Within HSE06 ΔSCF on r2SCAN geometries, a Zn atom (neighbours O at 1.96, 1.99, 2.04 and 2.17 Å; nearest metal Zn at 3.00 Å; 2.27 Å from the defect) at interstitial H (charge +1; as a hydroxyl; nearest metals Zn at 2.3 Å, Zn at 2.5 Å, Ga at 2.6 Å, Zn at 2.8 Å and Zn at 2.9 Å) in amorphous gallium-zinc oxide (1:2 Ga:Zn) (remark: not checked against measurements; a learned potential made the glass; without the cell's charged background, about 0.2 eV higher per unit of positive charge) is found to have a core-electron binding energy shift ΔCEBE of Zn 2p from the Zn mean in the defect-free film of 0.12 eV.

The ligand transfer Cl* + H(Me2amd) → Me2amd* + HCl (Me2amd = N,N'-dimethylacetamidinate), which hands Me2amd to a top Hf atom (originally bonded to 4 O and 3 Cl) on chlorinated m-HfO2(-111), Cl areal density 9.2 × 10¹⁴ cm⁻² (cell area 1.31 nm²) was studied in ωB97M-V//r2SCAN+rVV10 (remark: not checked against measurements; includes the strain of a crowded layer), where its adsorption energy before reaction (negative if bound) equals -0.55 eV and its energy change of reaction at infinite separation of reactants and products, using the lowest-energy form of the surface found equals 0.98 eV.

An O atom (bonded to 3 Ga; 2.97 Å from the defect) at an O vacancy holding one H (charge -1; as H on metal; the missing O was bonded to 3 Ga; nearest metals Ga at 1.6 Å, Ga at 1.8 Å, Ga at 2.5 Å, Ga at 3.4 Å and Ga at 3.6 Å) in amorphous In-Ga oxide (In:Ga = 1:5) was studied in HSE06 on r2SCAN geometries (remark: such values missed their lab check; a learned potential made the glass; metals trap two of the electrons, and in HSE06 such forms are almost never as stable as charge +1), where its ¹⁷O quadrupolar coupling constant C_Q equals 5.18 MHz.

Within rev-vdW-DF2, CCC* dissociation into C2* and C* on the Al/Ru-terminated RuAl(110) surface is found to have a breaking C–C bond length in the transition state of 1.98 angstrom, a magnitude of the TS imaginary frequency with the slab atoms held fixed of 406 cm-1, a Q_ads^TS (Bader, net) of -1.94 e and an E_ZPE(TS) − E_ZPE(IS) of -0.05 eV.

The reaction NH3(g) → NH2* + H* (dissociative adsorption) at the two atoms of the upper terrace's last dimer (bare Si and bare Si) on clean Si(001)-2×1 with rebonded SB steps (4.73 nm² cell) was studied in transition-state theory on rev-vdW-DF2//r2SCAN+rVV10 (remark: r2SCAN+rVV10 missed its lab check on barriers; the steps were kept buckled, though a level form with spins is lower in some methods), where its log10(rate/s⁻¹) per free site from the gas at 1 Torr, 600 °C equals 4.7, its log10(rate/s⁻¹) per free site from the gas at 1 Torr, 800 °C equals 4.3, its log10(rate/s⁻¹) per free site from the gas at 1 Torr, 1000 °C equals 4.1, its log10 of the rate constant in s⁻¹ from the adsorbed state at 400 °C equals 6.2, its log10 of the rate constant in s⁻¹ from the adsorbed state at 600 °C equals 7.7 and its log10 of the rate constant in s⁻¹ from the adsorbed state at 800 °C equals 8.6.

N on Si's site near the interface of pseudomorphic Si0.75Ge0.25 on Si(001) (site with 4 bonded Si neighbours, 3.7 Å into Si from interface 1) was studied in HSE06 (remark: one site in one model; this method missed its lab check), where its thermodynamic transition level ε(0/-1) relative to the Si valence band maximum equals 0.88 eV and its E_C − E_t (0/-1, Si) equals 0.24 eV.

the aqueous equilibrium [Y(C2H4NO2)(H2O)6]²⁺ + C2H4NO2⁻ ⇌ [Y(C2H4NO2)2(H2O)4]⁺ + 2 H2O (ligand, in any protonation state: glycinate) was studied in r2SCAN-D4/SMD//B3LYP-D4 with 12 explicit outer waters (remark: the same calculation in ωB97M-V/SMD missed its lab check; the method's mean absolute error on like measurements is 2.9 log units), where its log K for binding at 25 °C equals 3.6.

Within r2SCAN+rVV10//rev-vdW-DF2, N2 adsorbed on Mo(110) precovered with 8.9 Cl per nm² (1.12 nm² cell) (remark: the same calculation in rev-vdW-DF2 missed its lab check on clean surfaces; it binds differently on the clean surface) is found to have a ΔE_ads relative to the clean surface (positive = weaker adsorption) of 1.67 eV.

Within LAK on r2SCAN geometries, a Ga atom (bonded to 4 O; 3.68 Å from the defect) at an O vacancy holding one H (charge +1; as H on metal; the missing O was bonded to 3 Ga; nearest metals Ga at 1.8 Å, Ga at 2.1 Å, Ga at 2.4 Å, Ga at 3.2 Å and Ga at 3.5 Å) in Ga2O3 in the amorphous phase (remark: such values missed their lab check; a learned potential made the glass) is found to have a quadrupole interaction constant C_Q of the ⁷¹Ga nucleus of -24.3 MHz.

Within rev-vdW-DF2//r2SCAN+rVV10, the etch step (*N)SiF3 + HCl(g) → *NH + SiClF3(g) (HCl breaking the last Si-N back bond; once the site has reacted with 2 HF) on β-Si3N4(0001) with 6.0 × 10¹⁴ F/cm² and 6.0 × 10¹⁴ NH/cm² (in-plane cell area of 1.50 nm²) (remark: not checked against measurements) is found to have a reactant adsorption energy (negative if bound) of -0.26 eV, an energy of reaction for infinitely separated reactants and products of -0.30 eV, a ΔE_rxn from isolated reactants to adsorbed products (before desorption) of -0.57 eV and a desorption energy E_des of the volatile product of 0.27 eV.

the reaction of RhHF5 with H2 to form RhH2F4 and HF in the gas phase was studied in ωB97X-D3(BJ), where its r(H–F) for the bond formed in the second product equals 0.93 angstrom and its Mayer bond index for the H-F bond formed in the second product equals 0.97.

The reaction Si-O + HCl → Si-Cl + H-O of one molecule with one Si-O bond in amorphous SiO_x (x = 1.75) in a supercell of composition Si40O70 (at one 1.64 Å bond picked for a low product, with the attacked Si bonded to 3 O and 1 Si, and the leaving O to 2 Si at an angle of 139° to the bond, in the product) was studied in r2SCAN+rVV10 (remark: the glass is a bond-switching model), where its partial charge of the attacked silicon from Bader analysis equals 2.15 e, its Bader charge of the leaving oxygen equals -1.47 e, its net atomic charge of the molecule's Cl from Bader analysis equals -0.76 e and its Bader charge of the transferred hydrogen equals 0.66 e.